First-principles data

Hf0.5Zr0.5O2 (polar orthorhombic, No. 29) doped with Al on 12.5% of cation sites and F on 6.25% of anion sites (stress-free, one quasi-random Hf14Zr14Al4O60F4 cell, lowest unconstrained path found for polarization reversal in 32 formula units) was studied in r2SCAN+rVV10 (remark: a more distorted form of the stress-free polar phase is lower), where its volume per cation at the transition state equals 33.34 Å^3 and its calculated electronic band gap (at the transition state) equals 4.49 eV.
SiHOC(CH3)(CHC(CH3)(O))(ads) → SiOC(CH3)(CHC(CH3)(O))(ads) + H(ads) on CoSi(100) (Co/Si-terminated) was studied in rev-vdW-DF2, where its length of the breaking Si-H bond in the transition state equals 1.97 Å, its absolute value of the transition-state imaginary frequency, frozen slab equals 639 cm-1, its Bader charge on the adsorbate in the transition state (net) equals -0.84 e and its ZPVE correction to the forward barrier height equals -0.08 eV.
the aqueous-phase ligand substitution step [Sn(OH)6]²⁻ + H2O2 ⇄ [Sn(HO2)(OH)5]²⁻ + H2O (ligand, in any protonation state: peroxide) was studied in LC-ωPBE-D3(BJ)/SMD//B3LYP-D4 with no outer waters (remark: not checked against measurements, and ωB97M-V/SMD's mean absolute error on binding constants is 8.1 log units), where its log K at 25 °C equals 2.1.
Within transition-state theory on HSE06-D3(BJ)//r2SCAN+rVV10, the reaction C2H2N3* + H* → triazole at a full inhibitor layer of 1,2,4-triazole (bound by triazole + OH* → C2H2N3* + H2O; 3.4 per nm²) on amorphous SiO2 with 4.1 OH per nm² (1.45 nm² cell) (remark: r2SCAN+rVV10 missed its lab check on layers' densities and losses; a lower path may exist; one patch of a glass that a learned potential made; the adsorbed product is no minimum; the loss may only thin the layer; the products lie above the transition state; the slab has a lower form) is found to have a log10 of net reaction events per site per second at 150 °C, disregarding competing reactions of -4.9, a log10 of net reaction events per site per second at 250 °C, disregarding competing reactions of -0.6, a log10 of net reaction events per site per second at 350 °C, disregarding competing reactions of 2.3 and a log10 of net reaction events per site per second at 450 °C, disregarding competing reactions of 4.4.